(101) surface of α-cristobalite SiO$_{2}$ with 4.9 chlorine atoms per square nanometer, etch step (*O)SiCl3 + HCl(g) + H2O(g) → *OH + H2O(g) + SiCl4(g) (HCl breaking the last Si-O back bond, with H2O as the proton's relay; once the site has reacted with 2 HCl), supercell cross-section 1.63 nm²
functional: r²SCAN+rVV10
highest occupied level of the slab (before the step, relative to vacuum): -8.27 eV
lowest unoccupied level of the slab (before the step, relative to vacuum): -1.70 eV
highest occupied level of the slab (after the step, with any gaseous product gone, relative to vacuum): -8.52 eV
lowest unoccupied level of the slab (after the step, with any gaseous product gone, relative to vacuum): -1.75 eV

Al$_{2}$O$_{3}$ (amorphous, clean surface), etch step CH2F2(g) → CH2F (on 1 Al and 1 O) + F (on 1 Al) (CH2F2 breaking its C-F bond), supercell cross-section 1.11 nm²
functional: r²SCAN+rVV10
remark: one patch of a glass that a learned potential made
highest occupied level of the slab (before the step, relative to vacuum): -7.20 eV
lowest unoccupied level of the slab (before the step, relative to vacuum): -2.90 eV
change in the cell's outward dipole (at the transition state, from the surface before the step): 0.50 e Å

β-phase Si$_{3}$N$_{4}$ (10-10) surface functionalized with NH$_{2}$ at 4.5 groups/nm² and NH at 4.5 groups/nm², etch step (*N)3Si(NH2) + HF(g) → (*N)2SiF(NH2) + *NH (HF breaking the Si-N back bond), supercell cross-section 1.32 nm²
functional: r²SCAN+rVV10
highest occupied level of the slab (before the step, relative to vacuum): -4.84 eV
lowest unoccupied level of the slab (before the step, relative to vacuum): -0.72 eV
change in the cell's outward dipole (at the transition state, from the surface before the step): -0.28 e Å

H-terminated Ge(100)-(2×1) (one H per dimer atom), etch step (*Ge)GeI3 → *GeI + GeI2(g) (GeI2 leaving; once the site has reacted with 2 HI), supercell cross-section 1.28 nm²
functional: r²SCAN+rVV10
remark: its k-points omit Γ, so the gap may be too wide
highest occupied level of the slab (before the step, relative to vacuum): -5.44 eV
lowest unoccupied level of the slab (before the step, relative to vacuum): -4.32 eV

clean c(4×4)β-reconstructed AlAs(001) surface, reaction AsH3(g) → AsH2* + H* (dissociative adsorption) at the two atoms of one dimer (bare As and bare As), the dimer sits at the centre of its block, 1.28 nm² lateral cell
functional: r²SCAN+rVV10
remark: its k-points omit Γ, so the gap may be too wide
highest occupied level of the slab (before the step, relative to vacuum): -5.33 eV
lowest unoccupied level of the slab (before the step, relative to vacuum): -4.15 eV

4H-SiC(0001) with a monolayer of H (one on each outermost Si atom), etch step (*C)3Si• + CH3F(g) → (*C)3SiF + CH3(g) (the dangling bond taking F from CH3F), supercell cross-section 0.98 nm²
functional: r²SCAN+rVV10
remark: on the hexagonally stacked one of this polytype's two terraces
highest occupied level of the slab (before the step, relative to vacuum): -5.37 eV
lowest unoccupied level of the slab (before the step, relative to vacuum): -3.63 eV
change in the cell's outward dipole (at the transition state, from the surface before the step): 0.36 e Å

F-terminated Si(100)-(2×1) (one F per dimer atom), etch step (*Si)SiF3 + Br2(g) → *SiBr + SiBrF3(g) (Br2 breaking the last Si-Si back bond; once the site has reacted with 2 F2), supercell cross-section 1.18 nm²
functional: r²SCAN+rVV10
remark: its k-points omit Γ, so the gap may be too wide; may include the relief of strain in an etched pit
highest occupied level of the slab (after the step, with any gaseous product gone, relative to vacuum): -6.76 eV
lowest unoccupied level of the slab (after the step, with any gaseous product gone, relative to vacuum): -5.20 eV

GaP(110), otherwise clean, reaction AsH2C(CH3)3(g) + Cl* → AsHC(CH3)3* + HCl(g) (exchange with a surface group; the molecule's H atom bonds to the surface group's Cl atom, and the rest of the molecule stays on the surface) at a surface Ga atom, one P neighbour carrying H, 1.25 nm² slab cell
functional: r²SCAN+rVV10
remark: its k-points omit Γ, so the gap may be too wide
highest occupied level of the slab (before the step, relative to vacuum): -6.01 eV
lowest unoccupied level of the slab (before the step, relative to vacuum): -4.10 eV
highest occupied level of the slab (after the step, with any gaseous product gone, relative to vacuum): -5.27 eV
lowest unoccupied level of the slab (after the step, with any gaseous product gone, relative to vacuum): -3.69 eV

pristine GaSb(110), etch step Cl2(g) → Cl (on 1 Ga) + Cl (on 1 Sb) (Cl2 breaking its Cl-Cl bond), supercell cross-section 1.58 nm²
functional: r²SCAN+rVV10
remark: its k-points omit Γ, so the gap may be too wide
highest occupied level of the slab (before the step, relative to vacuum): -5.12 eV
lowest unoccupied level of the slab (before the step, relative to vacuum): -3.79 eV

diamond(110) that is otherwise H-covered, reaction BH2* → BH* + H* (decomposition of an adsorbed fragment; the group's H moves to a surface C atom that is bonded to its site) at two bonded surface atoms (C-BH2 and bare C), slab area 1.07 nm² per cell
functional: r²SCAN+rVV10
remark: its k-points omit Γ, so the gap may be too wide; the surface rearranged as it relaxed
highest occupied level of the slab (before the step, relative to vacuum): -3.80 eV
lowest unoccupied level of the slab (before the step, relative to vacuum): -1.98 eV